{"formula": "MgBi2 intermetallic", "sg": "Cmcm", "xc": "r2SCAN+rVV10", "L* value": 86, "CIE 1976 a* coordinate": 0.00, "CIE b*": 5, "C*ab": 5}
{"formula": "Ba3Mg2Al7 intermetallic", "sg": "R-3m", "xc": "r2SCAN", "L* value": 84, "CIE 1976 a* coordinate": -1, "CIE b*": 1, "C*ab": 1}
{"formula": "LaPtAgAl2 intermetallic", "sg": "P4/nmm", "xc": "r2SCAN", "L* value": 79, "CIE 1976 a* coordinate": 4, "CIE b*": 2, "C*ab": 4}
{"formula": "Ba3Pt4As4 (barium platinum arsenide)", "sg": "Immm", "xc": "r2SCAN", "L* value": 72, "CIE 1976 a* coordinate": -1, "CIE b*": 12, "C*ab": 12}
{"formula": "ordered Mg0.5Zn0.5Ag", "sg": "I-4m2", "xc": "r2SCAN", "L* value": 88, "CIE 1976 a* coordinate": 4, "CIE b*": -4, "C*ab": 6}
{"formula": "ZrNbSnC (zirconium niobium tin carbide)", "sg": "P-3m1", "xc": "r2SCAN", "L* value": 74, "CIE 1976 a* coordinate": 1, "CIE b*": -1, "C*ab": 1}
{"formula": "BaGa2Si2", "sg": "Pnma", "xc": "r2SCAN", "L* value": 79, "CIE 1976 a* coordinate": -1, "CIE b*": -2, "C*ab": 2}
{"formula": "Y3ZnC (yttrium zinc carbide)", "sg": "Pnma", "xc": "r2SCAN", "L* value": 74, "CIE 1976 a* coordinate": -2, "CIE b*": 3, "C*ab": 3}